Calculated properties

r2SCAN+rVV10 predicts that one Cs atom on defect-free freestanding single-layer 1T-ZrS<sub>2</sub> (in its adsorbed configuration) (remark: the spin state depends on the k-mesh) has a Cs magnetic moment (Hirshfeld) of 0.00 μ_B and a net magnetic moment (spin) of 1 μ_B.

r2SCAN+rVV10 predicts that one Cs atom on a free-standing graphene monolayer with a divacancy and 4 substitutional O at its rim (at the highest point of the minimum-energy path through the sheet) (remark: the spin state depends on the k-mesh) has a Cs magnetic moment (Hirshfeld) of 0.01 μ_B and a net magnetic moment (spin) of 0.05 μ_B.